- the gas-phase dissociation BF(OH2) → BF + H2O: r2SCAN-D4//ωB97X-D3(BJ) (remark: not checked against measurements; the neutral has a lower form) D_0 0.07 eV
- Hf2Ni2Sn (P4/mbm), r2SCAN structure: r2SCAN + SOC Sharvin conductance per unit area through the (001) plane 0.698 ×10¹⁵ S/m², Sharvin conductance per unit area through the (100) plane 0.246 ×10¹⁵ S/m², Sharvin conductance per unit area through the (110) plane 0.239 ×10¹⁵ S/m², Sharvin conductance per unit area through the (101) plane 0.645 ×10¹⁵ S/m², Sharvin conductance per unit area through the (111) plane 0.604 ×10¹⁵ S/m²
- MgO (magnesium monoxide) (Fm-3m, cubic), phosphorus substituting for oxygen, net spin moment: 1 μB for charge 0, 0 μB for charge -1: HISS (remark: the carrier changes its orbital on the way; such barriers missed their lab check, and real ones can be far lower) classical activation energy for electron capture at charge 0, from the CC diagram 1.76 eV, electron capture barrier from Marcus theory (initial charge state 0) 1.81 eV, Marcus barrier height for hole trapping at the defect with charge -1 1.51 eV
- α-quartz SiO2 (P3221), Al on Si's site next to F on O's site, charge -1, spin 1/2, about C1 symmetry, nucleus: Al with 3 O at 1.71 to 1.73 Å and 1 F at 1.76 Å, part of the defect, 2.97 Å from the atom with the most spin: DFT-HSE06 (remark: this charge is never the stable one; the isotropic part lacks core polarization) isotropic hyperfine parameter a for ²⁷Al 6.47 MHz, ²⁷Al dipolar hyperfine coupling b (A_∥ = a_iso + 2b) 2.49 MHz
- (33-61) TB in WC-type TaN: DFT-PBEsol (remark: not checked against measurements; the cut leaves faces that lie above the crystal's plain ones) work of separation, W_sep 4.55 J m-2
- indium zinc oxide (amorphous, 1 In per 3 Zn), In atom (neighbours O at 2.04, 2.11, 2.13, 2.14 and 2.44 Å; nearest metal Zn at 3.06 Å; 2.52 Å from the defect) at an O vacancy (charge +1; the missing O was bonded to 2 In and 2 Zn; nearest metals In at 2.0 Å, Zn at 2.4 Å, In at 2.5 Å, Zn at 2.7 Å and Zn at 2.8 Å): DFT-r2SCAN (remark: not checked against measurements; a learned potential made the glass; it may ionize in a larger cell; this method's Ga and In couplings were 30 to 70% too small in two measured radicals; the isotropic part lacks core polarization; this form is never the stable one in HSE06) isotropic hyperfine interaction with the indium-115 nucleus 191 MHz, A_min(¹¹⁵In) (hyperfine principal value of smallest magnitude) 185 MHz, ¹¹⁵In A-tensor principal value (middle by absolute value) 186 MHz, ¹¹⁵In HFCC (largest-magnitude principal component) 202 MHz
- the aqueous oxidation of the Si-Si bond of SiH2(SiH3)-SiH3 (a cluster model of silicon) by H2SO5, 3 further explicit waters, etchant at 1 mol/L, its parts already together, one-step oxidation: LC-ωPBE-D3(BJ)/SMD//B3LYP-D4 (remark: this method missed its lab check) Gibbs energy change ΔG for forming the prereaction complex from the separated reactants at 25 °C 31.1 kJ mol⁻¹, Gibbs energy of the transition state relative to the separated reactants (2 Si-O bonds form, Si-Si breaks, O-O breaks and 2 H transfers, 25 °C) 154.3 kJ/mol, ΔG(separated reactants → product complex) at 25 °C -467.6 kJ mol⁻¹
- a-InGaZnO4 (low density, 4.75 g/cc), Zn atom (bonded to 4 O; 2.45 Å from the defect) at an O vacancy holding one H (charge -1; as H on metal; the missing O was bonded to 2 In and 1 Zn; nearest metals In at 2.1 Å, In at 2.1 Å, Zn at 2.2 Å, Zn at 2.7 Å and Zn at 3.6 Å): HSE06 on r2SCAN geometries (remark: such values missed their lab check; a learned potential made the glass; metals trap two of the electrons, and in HSE06 such forms are almost never as stable as charge +1) zinc-67 quadrupolar coupling C_Q 30.4 MHz
- gas-phase reaction MoCl5 + cyclo[NHSiH2NHSiH2] → Mo(NHSiH2NHSiH2Cl)Cl4, second reactant: a molecular model of a silazane ring of two Si; surface modeled: silicon nitride: ωB97X-D3(BJ) (remark: a structure keeps a stray imaginary mode) entropy of activation at 298 K and 1 bar (doublet pathway, from separated reactants) -199.1 J/(mol K), ZPE(TS) − ΣZPE(isolated reactants) for the doublet path 9.8 kJ mol⁻¹
- InGaZnO4 (R3m) with Ti on 11.1% of the Zn sites (1.4×10²¹ cm⁻³), crystal with Ga and Zn in separate layers, periodic array of neutral dopants, at the undoped r2SCAN lattice, no spin-orbit coupling: HSE06 on r2SCAN geometries (remark: not checked against measurements; one dopant per cell can't show mixed charge states) n/N_D 1
- In-doped wurtzite AlN with In on 33.3% of cation sites, (0001) film, -2% epitaxial strain, one Al32In16N48 SQS supercell, single-domain state: DFT-PBEsol (remark: not checked against measurements) stiffness tensor element c11 333 GPa, stiffness tensor element c12 148 GPa, stiffness tensor element c13 107 GPa, stiffness tensor element c33 359 GPa, stiffness tensor element c44 76 GPa
- AlMeCl2 adsorbed on Si(100)-(2×1), with one OH and one H on each dimer, and every OH on the same side of the row, coverage 0.85 per nm², intact: r2SCAN+rVV10 adsorption-induced change in vacuum level, ΔE_vac 0.49 eV
- wurtzite aluminium nitride (P63mc, hexagonal), silicon interstitial, q = +2: DFT-r2SCAN (remark: rough, as a distortion around the defect is nearly unstable) stretching force constant between silicon and each of its 3 nearest nitrogen atoms 12.2 eV/Å², stretching force constant between silicon and each of its 3 nearest aluminum atoms 8.6 eV/Å², k_stretch(Si–Al) for the 4th–6th nearest Al 9.1 eV/Å²
- amorphous 2:3:1 indium-gallium-zinc oxide, O atom (bonded to 1 In, 1 Ga and 1 Zn at 1.80 to 2.13 Å), defect-free, melt-quenched sample 2: LAK on r2SCAN geometries (remark: such values missed their lab check; a learned potential made the glass) ¹⁷O quadrupolar coupling constant C_Q 5.77 MHz
- amorphous In-Ga-Zn oxide (In:Ga:Zn = 1:2:1), Ga atom (bonded to 4 O; 3.83 Å from the defect) at an O vacancy (charge +2; the missing O was bonded to 2 In and 1 Ga; nearest metals Ga at 2.0 Å, In at 2.0 Å, In at 2.9 Å, In at 3.4 Å and Ga at 3.5 Å): HSE06 on r2SCAN geometries (remark: such values missed their lab check; a learned potential made the glass; includes a lasting rearrangement of the glass) ⁷¹Ga C_Q -13.1 MHz
- rhombohedral aluminum trifluoride, chlorine interstitial: DFT-r2SCAN (remark: the guest may have taken a host atom's site) Q_Bader(Cl), q = +3 1.39 e, Q_Bader(Cl), q = -1 -0.80 e
- Cu (copper) (Fm-3m, cubic), Cl_Cu at the (111) intrinsic stacking fault: DFT-r2SCAN Bader charge of Cl at the site nearest the fault plane -0.60 e, nearest-neighbour distance of Cl at the site closest to the fault plane 2.564 Å, chlorine Bader net charge away from the fault (bulk-like site) -0.61 e, distance between Cl and its closest neighboring atom, far from the fault 2.598 Å, relaxation volume Ω_rel in the bulk-like region distant from the fault 8.6 Å3
- non-resonant production of the B⁺/I⁻ ion pair by electron impact on gaseous BI: CCSD(T)//ωB97X-D3(BJ) (remark: not checked against measurements) 0 K thermochemical threshold energy 8.65 eV
- alpha-gallium mononitride, fluorine interstitial paired with a fluorine interstitial, charge -1, spin 1/2, about Cs symmetry, nucleus: Ga with 4 N at 1.92 to 1.95 Å, 4.02 Å from the atom with the most spin, mean of 2 alike: DFT-HSE06 (remark: the isotropic part lacks core polarization) smallest-magnitude principal value of the ⁶⁹Ga hyperfine tensor -1.46 MHz, ⁶⁹Ga principal hyperfine coupling constant (second largest in magnitude) -4.10 MHz, gallium-69 hyperfine parameter along the principal axis of strongest coupling -4.61 MHz
- overlayer of C atoms on HfSi(210) (Si termination, b < c < a), in-plane cell area 1.07 nm²: RPBE//rev-vdW-DF2 (remark: not checked against measurements; the surface itself rearranges) average formation energy per adsorbate at a coverage of 0.9 nm⁻², relative to gas-phase CH4 and H2 2.54 eV, average formation energy per adsorbate at a coverage of 3.7 nm⁻², relative to gas-phase CH4 and H2 2.50 eV, average formation energy per adsorbate at a coverage of 5.6 nm⁻², relative to gas-phase CH4 and H2 2.44 eV, average formation energy per adsorbate at a coverage of 7.5 nm⁻², relative to gas-phase CH4 and H2 2.44 eV, average formation energy per adsorbate at a coverage of 8.4 nm⁻², relative to gas-phase CH4 and H2 2.44 eV, average formation energy per adsorbate at a coverage of 11.2 nm⁻², relative to gas-phase CH4 and H2 2.54 eV
- reaction Ru(EtCp)(dmpd)* → Ru(cyclo[C(CHCH3)CHCHCHCH])(dmpd)* + H* on Ru(0001) precovered with 7.5 O per nm², 1.59 nm² cell, dmpd: 2,4-dimethylpentadienyl: harmonic transition-state theory on r2SCAN+rVV10//rev-vdW-DF2 (remark: the same calculation in rev-vdW-DF2 missed its lab check on clean surfaces' barriers; the barrier may be too high, as the path starts above the reactants' lowest state; may be too fast, as any rise to the separated fragments isn't counted) 200 °C forward rate constant, log10(k/s⁻¹) 3.9, 300 °C forward rate constant, log10(k/s⁻¹) 5.5, 400 °C forward rate constant, log10(k/s⁻¹) 6.6
- bulk HfF4 crystal (C2/c), etch reaction HfF4(s) + Hhfac(g) → HfF3(hfac)(g) + HF(g): rev-vdW-DF2//r2SCAN+rVV10 (remark: only r2SCAN+rVV10 has a lab check's verdict) overall reaction energy per atom removed 1.96 eV
- the reaction Mo(N(CH3)2)* → Mo(CH3NCH2)* + H* on Mo(321): r2SCAN+rVV10//rev-vdW-DF2 (remark: the same calculation in rev-vdW-DF2 missed its lab check) energy barrier for the surface reaction from the adsorbed initial state 0.48 eV
- Zn/Hf co-substituted wurtzite AlN with cation-site fractions of 25% Zn and 25% Hf, σ = 0, single SQS configuration, Al24Zn12Hf12N48: DFT-HSE06 static dielectric constant perpendicular to c at fixed strain 10.16, static dielectric constant along c at fixed strain 16.70
- C2H4* → CH2CH* + H* on the Si-terminated (10-11) surface of hexagonal MoSi2: optB88-vdW//rev-vdW-DF2 (remark: not checked against measurements) ΔE_r (each adsorbed species calculated separately) 0.13 eV
- gas-phase dissociation SiBr(OMe)2⁻ → Si(OMe)2 + Br⁻: ωB97M-V//ωB97X-D3(BJ) (remark: not checked against measurements) D(0 K) 0.93 eV
- gaseous YMe3, name: trimethylyttrium: ωB97M-V//ωB97X-D3(BJ) (remark: not checked against measurements) IE_v 8.58 eV, adiabatic ionisation energy 7.84 eV, EA (vertical) 0.52 eV, EA_ad 0.64 eV, vertical electron detachment energy of the anion 0.73 eV
- (0001) face of beta-Si3N4 carrying 6.0 NH2 sites and 6.0 NH sites per nm², band of the antisymmetric N-H stretch of weakly hydrogen-bonded NH2 bonded to Si (one mode per cell) at the reacting site after the step N-H* + SiH3(NiPr2) → N-SiH3* + HNiPr2, in-plane cell area of 1.5 nm²: DFT-PBEsol (remark: not checked against measurements; the product may have lower forms; rough, from few k-points) IR band intensity per simulation cell (sum over both field directions parallel to the surface) 39 km/mol
- polar o-ZrO2 co-doped on the cation sublattice with In (6.25%) and Ta (6.25%), unstressed, one Zr28In2Ta2O64 special quasi-random structure, single-domain, long axis labelled 1, positive 3 along the polarization relative to the fluorite parent phase: r2SCAN+rVV10 clamped-ion piezoelectric constant e33 0.65 C/m², e33, ionic part -2.34 C/m², C33 (clamped-ion) 423 GPa
- the gas-phase dissociative ionization e⁻ + SnCl2(NH3) → SnCl2 + NH3⁺ + 2 e⁻: B2GP-PLYP-D3(BJ)//ωB97X-D3(BJ) (remark: not checked against measurements) 0 K thermochemical threshold energy 10.94 eV
- amorphous 1:3:2 indium-gallium-zinc oxide, 96 O atoms, defect-free, melt-quenched sample 2: r2SCAN with semicore states (remark: such values missed their lab check; a learned potential made the glass) ¹⁷O C_Q magnitude averaged over all sites 4.28 MHz, average absolute ¹⁷O NQCC (C_Q) across the 67 sites bonded to 3 metal cations 4.94 MHz, average absolute ¹⁷O NQCC (C_Q) across the 29 sites bonded to 4 metal cations 2.77 MHz
- the reaction RhO(Cp)* → Rh(Cp)* + O* on Rh(211): rev-vdW-DF2 (remark: this method missed its lab check; a bond is so stretched that an adsorbate may be little more than its pieces; the barrier may be far too high, as the path may not begin at the reactant's lowest pose) energy barrier for the surface reaction from the adsorbed initial state 0.56 eV